Computed values

formula	space group	theory	result
Zr6PbTe	Pm-3	r2SCAN+rVV10	heat of formation -0.34 eV atom⁻¹
TiFe4Co2Al2Si3	P-3m1	DFT (r2SCAN)	G-modulus 160 GPa; E 394 GPa
Ti2Nb3W5Si8N22	P-6m2	r2SCAN, from the optical spectrum	Drude plasma frequency 1.18 eV
GaZr2NbO8	I-42m	DFT (r2SCAN)	crystal density 6.13 g/cm3; formation energy ΔEcp relative to the most competing phases 56 meV/atom; cohesive energy 6.71 eV atom⁻¹
Li2ZnGa	P-43m	DFT (r2SCAN)	lowest principal plasma energy 6.05 eV; intermediate-to-maximum principal plasma frequency ratio 1; solar absorptance αs (flat surface) 33 %; visible light transmission (VLT) at 10 nm film thickness 51 %; negative of the ratio of the real to the imaginary part of the permittivity at 633 nm 0.31; reflectance (633 nm) 33 %
Cu5Zn3FeS9	P31m	DFT (r2SCAN)	magnetic moment 0.21 Bohr magnetons per atom
WBe2	P63/mmc	DFT (r2SCAN)	heat of formation -0.32 eV atom⁻¹
NiPtS2	Pmmm	DFT (r2SCAN)	heat of formation -0.49 eV atom⁻¹